{"compound": "monoclinic O12Ru7Si2", "space_group": "C2/c, monoclinic", "system": "at the lattice parameters of Fe7Si2O12", "method": "r2SCAN meta-GGA", "electronic density of states near the Fermi level (within about 0.4 eV) [states/eV per atom]": 0.480, "spin polarization P close to the Fermi level [%]": 3.92, "largest local spin magnetic moment μ_spin [Bohr magnetons]": 1.808}
{"compound": "tetragonal ordered SrMg0.25Zn0.75", "space_group": "I4_1/amd, tetragonal", "method": "AM05", "electronic density of states near the Fermi level (within about 0.4 eV) [states/eV per atom]": 0.711}
{"compound": "orthorhombic CoFeNiPd", "space_group": "Pmmm, orthorhombic", "system": "at 3 GPa", "method": "LAK", "remark": "doubtful: the run may have ended in a false, metastable or unconverged electronic or spin state", "electronic density of states near the Fermi level (within about 0.4 eV) [states/eV per atom]": 0.711, "spin polarization P close to the Fermi level [%]": -28.74, "largest local spin magnetic moment μ_spin [Bohr magnetons]": 3.347}
{"compound": "tetragonal ordered Ta0.5Nb0.5", "space_group": "P4/nmm, tetragonal", "method": "HSE06 hybrid DFT", "electronic density of states near the Fermi level (within about 0.4 eV) [states/eV per atom]": 1.129}
{"compound": "BaSr3Ce2O6", "space_group": "C2", "method": "DFT (PBEsol)", "remark": "doubtful", "electronic density of states near the Fermi level (within about 0.4 eV) [states/eV per atom]": 1.148}
{"compound": "trigonal HfPb2Pd9", "space_group": "P-3m1, trigonal", "method": "r2SCAN+rVV10", "electronic density of states near the Fermi level (within about 0.4 eV) [states/eV per atom]": 0.220}
{"compound": "tetragonal MnPt9Y2", "space_group": "I4/mmm, tetragonal", "method": "DFT (PBEsol)", "remark": "not the ground state", "electronic density of states near the Fermi level (within about 0.4 eV) [states/eV per atom]": 0.770, "spin polarization P close to the Fermi level [%]": 17.65, "largest local spin magnetic moment μ_spin [Bohr magnetons]": 3.895}
{"compound": "monoclinic AgAu2Pd7Sn2", "space_group": "Cm, monoclinic", "method": "HSE03+SOC", "electronic density of states near the Fermi level (within about 0.4 eV) [states/eV per atom]": 0.327}
{"compound": "cubic MoPd12", "space_group": "Im-3, cubic", "method": "DFT (PBEsol)", "electronic density of states near the Fermi level (within about 0.4 eV) [states/eV per atom]": 1.165, "arithmetic mean of the Voigt and Reuss shear moduli [GPa]": 57.22, "VRH-averaged elastic modulus E [GPa]": 156.1, "stiffness matrix element C11 [GPa]": 284.5, "stiffness matrix element C12 [GPa]": 144.4, "stiffness matrix element C44 [GPa]": 49.96}
{"compound": "Ti2Ta2S5Se3", "space_group": "P3m1", "system": "at 3 GPa", "method": "r2SCAN+D3(BJ)", "electronic density of states near the Fermi level (within about 0.4 eV) [states/eV per atom]": 0.365}
{"compound": "triclinic CrWZr10", "space_group": "P-1, triclinic", "method": "DFT (PBEsol)", "electronic density of states near the Fermi level (within about 0.4 eV) [states/eV per atom]": 1.357}
{"compound": "tetragonal CoScTa", "space_group": "P4/nbm, tetragonal", "system": "at the lattice parameters of TaNbCo", "method": "DFT (PBEsol)", "electronic density of states near the Fermi level (within about 0.4 eV) [states/eV per atom]": 1.123}